Calculated properties

Calculations on Si dangling bond back-bonded to two Si and one O near the HfO₂/Si(001) interface (0.6 Å into the Si from interface 2, the lower (001) face of Si against HfO2, total charge -1, reaction: Si-H + H in a bond of the channel → bare Si + H2) with r2SCAN (remark: one path at one site in one model; the bonds that change differ from those named; an end point may not be fully relaxed; more than one step, with one saddle converged; the path dips below its end; the reactants have a lower arrangement; only H's modes are counted, with one too many at the saddle; the same calculation in HSE06 missed its lab check) yield a ΔZPE of the forward barrier for H of -0.051 eV, a zero-point energy correction to the forward activation energy, with deuterium of -0.036 eV, a zero-point correction to the reverse barrier with hydrogen of -0.065 eV, a zero-point shift of the backward barrier, ²H of -0.046 eV, a ZPE correction to the reaction energy (H) of 0.014 eV and a zero-point energy correction to the reaction energy, with deuterium of 0.010 eV.
With r2SCAN, we obtain for an unsaturated bond on Si coordinated by two Si atoms and one O atom close to where the HfO₂/SiO₂ film meets the Si(001) surface (model 2) (0.5 Å into the Si from interface 1, the upper (001) face of Si against SiO2, total charge 0, reaction: Si• + H2O → Si-OH + H) (remark: one path at one site in one model; the released atom ends up bonded, not free; only H's modes are counted; not checked against measurements) a ΔZPE of the forward barrier for H of -0.212 eV, a zero-point energy correction to the forward activation energy, with deuterium of -0.150 eV, a zero-point correction to the reverse barrier with hydrogen of -0.101 eV, a zero-point shift of the backward barrier, ²H of -0.072 eV, a ZPE correction to the reaction energy (H) of -0.110 eV and a zero-point energy correction to the reaction energy, with deuterium of -0.078 eV.
With r²SCAN+rVV10, we obtain for a pristine Al-O bond near the interface of amorphous Al₂O₃ on one-layer WSe₂ (1.8 Å into the amorphous Al2O3 from interface 1, total charge 0, reaction: among the atoms of Al-O + H2, a step that breaks Al-O and H-H and forms Al-H, Al-O and O-H) (remark: one path at one site in one model; a more direct path may be much lower; only H's modes are counted; not checked against measurements) a ΔZPE of the forward barrier for H of 0.017 eV, a zero-point energy correction to the forward activation energy, with deuterium of 0.012 eV, a zero-point correction to the reverse barrier with hydrogen of -0.032 eV, a zero-point shift of the backward barrier, ²H of -0.022 eV, a ZPE correction to the reaction energy (H) of 0.048 eV and a zero-point energy correction to the reaction energy, with deuterium of 0.034 eV.
Calculations on an intact Al-O bond near the Al₂O₃/4H-SiC interface on the (0001) face (1.3 Å into the amorphous Al2O3 from interface 1, the Si face, (0001), of 4H-SiC against Al2O3, total charge 0, reaction: among the atoms of Al-O + HF, a step that breaks O-H and forms O-H) with r2SCAN (remark: one path at one site in one model; a more direct path may be much lower; only H's modes are counted; not checked against measurements) yield a ΔZPE of the forward barrier for H of -0.088 eV, a zero-point energy correction to the forward activation energy, with deuterium of -0.062 eV, a zero-point correction to the reverse barrier with hydrogen of -0.087 eV, a zero-point shift of the backward barrier, ²H of -0.061 eV, a ZPE correction to the reaction energy (H) of -0.002 eV and a zero-point energy correction to the reaction energy, with deuterium of -0.001 eV.
Calculations on a normal near-interface Al-O bond in the o-HfO₂(100) on a-Al₂O₃ system (1.1 Å into the amorphous Al2O3 from interface 1, total charge 0, reaction: Al-O + H2 → Al-H + H-O) with r2SCAN (remark: one path at one site in one model; may include a change elsewhere in the stack; r2SCAN's zero-point terms may not suit the hybrids; only H's modes are counted; not checked against measurements) yield a ΔZPE of the forward barrier for H of 0.021 eV, a zero-point energy correction to the forward activation energy, with deuterium of 0.015 eV, a zero-point correction to the reverse barrier with hydrogen of -0.040 eV, a zero-point shift of the backward barrier, ²H of -0.028 eV, a ZPE correction to the reaction energy (H) of 0.061 eV and a zero-point energy correction to the reaction energy, with deuterium of 0.043 eV.
With r2SCAN, we obtain for Si dangling bond back-bonded to two Si and one O near the SiO₂/Si(001) interface (1.2 Å into the Si from interface 1, total charge +1, reaction: Si-H + H on an anion → bare Si + H2) (remark: one path at one site in one model; the reactants have a lower arrangement; only H's modes are counted; the same calculation in HSE06 missed its lab check) a ΔZPE of the forward barrier for H of -0.167 eV, a zero-point energy correction to the forward activation energy, with deuterium of -0.118 eV, a zero-point correction to the reverse barrier with hydrogen of 0.027 eV, a zero-point shift of the backward barrier, ²H of 0.019 eV, a ZPE correction to the reaction energy (H) of -0.195 eV and a zero-point energy correction to the reaction energy, with deuterium of -0.138 eV.
With r2SCAN, we obtain for a threefold As with two Ga and one As neighbour, carrying a dangling bond, near the interface of Al₂O₃ on As-terminated GaAs(001) (1.6 Å into the GaAs from interface 2, the lower As-terminated (001) face of GaAs against Al2O3, total charge +1, reaction: As-H + H on an anion → bare As + H2) (remark: one path at one site in one model; the bonds that change differ from those named; an end point may not be fully relaxed; more than one step, with one saddle converged; the path dips below its end; only H's modes are counted; not checked against measurements) a ΔZPE of the forward barrier for H of -0.077 eV, a zero-point energy correction to the forward activation energy, with deuterium of -0.054 eV, a zero-point correction to the reverse barrier with hydrogen of 0.135 eV, a zero-point shift of the backward barrier, ²H of 0.096 eV, a ZPE correction to the reaction energy (H) of -0.212 eV and a zero-point energy correction to the reaction energy, with deuterium of -0.150 eV.
Calculations on near-interfacial oxygen vacancy in the SiO₂/Ge(001) system (0.5 Å into the amorphous SiO2 from interface 1, total charge +1, reaction: Si-H-Ge → Si-Ge + H on a nearby anion) with r2SCAN (remark: one path at one site in one model; the products have a lower arrangement; only H's modes are counted; not checked against measurements) yield a ΔZPE of the forward barrier for H of -0.048 eV, a zero-point energy correction to the forward activation energy, with deuterium of -0.034 eV, a zero-point correction to the reverse barrier with hydrogen of -0.156 eV, a zero-point shift of the backward barrier, ²H of -0.110 eV, a ZPE correction to the reaction energy (H) of 0.108 eV and a zero-point energy correction to the reaction energy, with deuterium of 0.076 eV.
Calculations on V_O close to the interface of SiO₂ with unstrained Si₀.₂₅Ge₀.₇₅(001) (0.1 Å into the Si0.25Ge0.75 from interface 1, total charge +1, reaction: Si-H-Si → Si-Si + H on a nearby anion) with r2SCAN (remark: one path at one site in one model; the products have a lower arrangement; only H's modes are counted; not checked against measurements) yield a ΔZPE of the forward barrier for H of -0.066 eV, a zero-point energy correction to the forward activation energy, with deuterium of -0.047 eV, a zero-point correction to the reverse barrier with hydrogen of -0.150 eV, a zero-point shift of the backward barrier, ²H of -0.106 eV, a ZPE correction to the reaction energy (H) of 0.084 eV and a zero-point energy correction to the reaction energy, with deuterium of 0.059 eV.
Calculations on a defect-free N site near the interface of Si₃N₄ on the Si(001) substrate (2.3 Å into the amorphous Si3N4 from interface 2, total charge +1, reaction: H in a bond of the channel → H on the interface's N) with r2SCAN (remark: one path at one site in one model; only H's modes are counted; not checked against measurements) yield a ΔZPE of the forward barrier for H of -0.090 eV, a zero-point energy correction to the forward activation energy, with deuterium of -0.064 eV, a zero-point correction to the reverse barrier with hydrogen of -0.198 eV, a zero-point shift of the backward barrier, ²H of -0.140 eV, a ZPE correction to the reaction energy (H) of 0.107 eV and a zero-point energy correction to the reaction energy, with deuterium of 0.076 eV.
Calculations on a-La₂O₃/a-SiO₂ interface with a nearby oxygen vacancy (1.5 Å into the amorphous La2O3 from interface 2, total charge +1, reaction: H in the O vacancy → the vacancy + H on a nearby anion) with r2SCAN (remark: one path at one site in one model; may include a change elsewhere in the stack; a lower spin state wasn't relaxed; only H's modes are counted; not checked against measurements) yield a ΔZPE of the forward barrier for H of 0.004 eV, a zero-point energy correction to the forward activation energy, with deuterium of 0.003 eV, a zero-point correction to the reverse barrier with hydrogen of -0.172 eV, a zero-point shift of the backward barrier, ²H of -0.122 eV, a ZPE correction to the reaction energy (H) of 0.176 eV and a zero-point energy correction to the reaction energy, with deuterium of 0.124 eV.